First-principles data

ωB97M-V//ωB97X-D3(BJ) run on gaseous Sc(NEtMe)2(OH), name: bis(ethylmethylamido)(hydroxo)scandium finished: N 2p contribution to the hole orbital after ionisation without geometry relaxation = 71 %, H 1s contribution to the hole orbital after ionisation without geometry relaxation = 18 %, Sc 3d contribution to the hole orbital after ionisation without geometry relaxation = 5 %, √⟨r²⟩ of the orbital emptied upon vertical ionization = 1.6 Å